Calculated properties

Within CCSD(T)//ωB97X-D3(BJ), gaseous Rh(OAc) (name: (acetato)rhodium) (remark: not checked against measurements; a ground state's spin is unsure) is found to have an adiabatic electron affinity E$_{ea}$ of 1.00 eV and an anion VDE of 1.42 eV. Within ωB97M-V//ωB97X-D3(BJ), gaseous GeH2MeCl (name: chloro(methyl)germane) (remark: not checked against measurements; the ion is at best metastable; a dipole-bound anion wouldn't show in this basis) is found to have an adiabatic electron affinity E$_{ea}$ of -0.02 eV. gaseous Mo(CO)5(PH3) (name: pentacarbonyl(phosphine)molybdenum) was studied in ωB97M-V//ωB97X-D3(BJ) (remark: not checked against measurements; the ion is at best metastable), where its adiabatic electron affinity E$_{ea}$ equals 0.30 eV and its anion VDE equals 0.44 eV. Within ωB97M-V//ωB97X-D3(BJ), gaseous CH3NHC(CH)CH3 (remark: not checked against measurements) is found to have an adiabatic electron affinity E$_{ea}$ of 0.83 eV. gaseous HfF4(OMe2) (name: (dimethyl ether)tetrafluorohafnium) was studied in B2GP-PLYP-D3(BJ)//ωB97X-D3(BJ) (remark: not checked against measurements; the ion is at best metastable; a dipole-bound anion wouldn't show in this basis), where its adiabatic electron affinity E$_{ea}$ equals -0.36 eV. Within ωB97M-V//ωB97X-D3(BJ), gaseous CF2CFCHCH (remark: not checked against measurements) is found to have an adiabatic electron affinity E$_{ea}$ of 1.50 eV. Within PBE0-D3(BJ)//ωB97X-D3(BJ), gaseous Ru(OH) (name: hydroxoruthenium) (remark: not checked against measurements; a ground state's spin is unsure) is found to have an adiabatic electron affinity E$_{ea}$ of 0.90 eV. gaseous ZrFCl2 (name: dichlorofluorozirconium) was studied in PBE0-D3(BJ)//ωB97X-D3(BJ) (remark: not checked against measurements; a ground state's spin is unsure), where its adiabatic electron affinity E$_{ea}$ equals 1.12 eV and its anion VDE equals 1.22 eV. gaseous 1,2,4,5-C6H2F4 (name: 1,2,4,5-tetrafluorobenzene) was studied in ωB97M-V//ωB97X-D3(BJ) (remark: the ion is at best metastable), where its adiabatic electron affinity E$_{ea}$ equals -0.21 eV. gaseous Hf(NEtMe)2 (name: bis(ethylmethylamido)hafnium) was studied in r²SCAN-D4//ωB97X-D3(BJ) (remark: not checked against measurements; more diffuse functions might bind the anion more), where its adiabatic electron affinity E$_{ea}$ equals 0.36 eV and its anion VDE equals 0.30 eV. Within PBE0-D3(BJ)//ωB97X-D3(BJ), gaseous TeMe(vinyl) (name: methyl(vinyl)tellurium) (remark: not checked against measurements; the ion is at best metastable) is found to have an adiabatic electron affinity (AEA) with the anion as a loose complex of fragments of -0.19 eV and a vertical electron detachment energy of the weakly bound anionic fragment complex of 1.99 eV. Within ωB97M-V//ωB97X-D3(BJ), gaseous Ru(C6H6)2 (name: bis(benzene)ruthenium) (remark: not checked against measurements; the ion is at best metastable; a dipole-bound anion wouldn't show in this basis) is found to have an adiabatic EA with rearrangement of the anion of -0.23 eV. Within ωB97M-V//ωB97X-D3(BJ), gaseous MoF (name: molybdenum monofluoride) (remark: not checked against measurements; a ground state's spin is unsure) is found to have an adiabatic electron affinity E$_{ea}$ of 0.88 eV and an anion VDE of 0.89 eV. gaseous Ru(C6H6)(C4H6) (name: (benzene)(butadiene)ruthenium) was studied in B2GP-PLYP-D3(BJ)//ωB97X-D3(BJ) (remark: not checked against measurements; the ion is at best metastable), where its adiabatic electron affinity E$_{ea}$ equals -0.74 eV and its anion VDE equals 0.08 eV. gaseous TeOBr (name: bromooxotellurium) was studied in r²SCAN-D4//ωB97X-D3(BJ) (remark: not checked against measurements; a ground state's spin is unsure), where its adiabatic electron affinity E$_{ea}$ equals 2.11 eV and its anion VDE equals 2.13 eV. Within ωB97M-V//ωB97X-D3(BJ), gaseous ZnEt(NHtBu) (name: (tert-butylamido)(ethyl)zinc) (remark: not checked against measurements; the ion is at best metastable) is found to have an adiabatic electron affinity E$_{ea}$ of -0.34 eV and an anion VDE of 0.36 eV. gaseous CF3CHF (name: 1,2,2,2-tetrafluoroethyl radical) was studied in PBE0-D3(BJ)//ωB97X-D3(BJ) (remark: this method's mean absolute error is over its lab check's limit), where its adiabatic electron affinity E$_{ea}$ equals 1.28 eV. Within ωB97M-V//ωB97X-D3(BJ), gaseous CH3C(CH2)(CH3)OH (remark: not checked against measurements) is found to have an adiabatic electron affinity E$_{ea}$ of 0.65 eV. Within B2GP-PLYP-D3(BJ)//ωB97X-D3(BJ), gaseous FeI(CO)4 (name: tetracarbonyliodoiron) (remark: not checked against measurements; the double hybrid and the other functionals disagree) is found to have an adiabatic electron affinity E$_{ea}$ of 4.04 eV. Within r²SCAN-D4//ωB97X-D3(BJ), gaseous MoMe(CO)2 (name: dicarbonyl(methyl)molybdenum) (remark: not checked against measurements; a ground state's spin is unsure) is found to have an adiabatic electron affinity E$_{ea}$ of 1.55 eV and an anion VDE of 2.52 eV. gaseous Ir(PMe3) (name: (trimethylphosphine)iridium) was studied in ωB97M-V//ωB97X-D3(BJ) (remark: not checked against measurements; unsure, as CCSD(T) disagrees; a ground state's spin is unsure; more diffuse functions might bind the anion more; the ion is at best metastable), where its adiabatic electron affinity E$_{ea}$ equals -0.16 eV and its anion VDE equals -0.09 eV. gaseous C4H2 (name: butadiyne) was studied in r²SCAN-D4//ωB97X-D3(BJ) (remark: this method's mean absolute error is over its lab check's limit; the ion is at best metastable), where its adiabatic electron affinity E$_{ea}$ equals 0.04 eV. Within ωB97M-V//ωB97X-D3(BJ), gaseous HfF2(OH)2 (name: difluorodihydroxohafnium) (remark: not checked against measurements; the ion is at best metastable; a dipole-bound anion wouldn't show in this basis) is found to have an adiabatic electron affinity E$_{ea}$ of -0.30 eV. Within B2GP-PLYP-D3(BJ)//ωB97X-D3(BJ), gaseous SiH(NiPr2) (name: (diisopropylamido)hydridosilicon) (remark: not checked against measurements; more diffuse functions might bind the anion more) is found to have an adiabatic electron affinity E$_{ea}$ of 0.01 eV and an anion VDE of 0.06 eV. Within r²SCAN-D4//ωB97X-D3(BJ), gaseous WBr2 (name: tungsten dibromide) (remark: not checked against measurements; a ground state's spin is unsure) is found to have an adiabatic electron affinity E$_{ea}$ of 2.00 eV and an anion VDE of 2.21 eV. Within PBE0-D3(BJ)//ωB97X-D3(BJ), gaseous Zn(Me-amd)2 (name: bis(N,N'-dimethylacetamidinato)zinc) (remark: not checked against measurements; the ion is at best metastable) is found to have an adiabatic EA with rearrangement of the anion of -0.38 eV and a VDE (rearranged anion) of 1.35 eV. Within r²SCAN-D4//ωB97X-D3(BJ), gaseous C4F10 (name: decafluorobutane) (remark: not checked against measurements) is found to have an AEA (highly stretched anion) of 0.27 eV and an anion vertical detachment energy (anion greatly stretched) of 3.02 eV. Within B2GP-PLYP-D3(BJ)//ωB97X-D3(BJ), gaseous Ni(CO)3(OH2) (name: aquatricarbonylnickel) (remark: not checked against measurements; spin-contaminated) is found to have an adiabatic electron affinity (AEA) with the anion as a loose complex of fragments of 0.87 eV and a vertical electron detachment energy of the weakly bound anionic fragment complex of 1.37 eV. Within ωB97M-V//ωB97X-D3(BJ), gaseous CuCl(NCMe) (name: (acetonitrile)chlorocopper) (remark: not checked against measurements) is found to have an adiabatic electron affinity E$_{ea}$ of 0.41 eV and an anion VDE of 1.54 eV. Within r²SCAN-D4//ωB97X-D3(BJ), gaseous SnMe(NH2)3 (name: triamido(methyl)tin) (remark: not checked against measurements; the ion is at best metastable) is found to have an adiabatic electron affinity E$_{ea}$ of 0.05 eV and an anion VDE of 1.03 eV. Within PBE0-D3(BJ)//ωB97X-D3(BJ), gaseous Co(iPr-amd) (name: (N,N'-diisopropylacetamidinato)cobalt) (remark: not checked against measurements; a ground state's spin is unsure) is found to have an adiabatic electron affinity E$_{ea}$ of 0.50 eV and an anion VDE of 0.65 eV. gaseous GaH2(NH2) (name: amidodihydridogallium) was studied in ωB97M-V//ωB97X-D3(BJ) (remark: not checked against measurements; the ion is at best metastable), where its adiabatic electron affinity E$_{ea}$ equals -0.19 eV and its anion VDE equals 0.57 eV.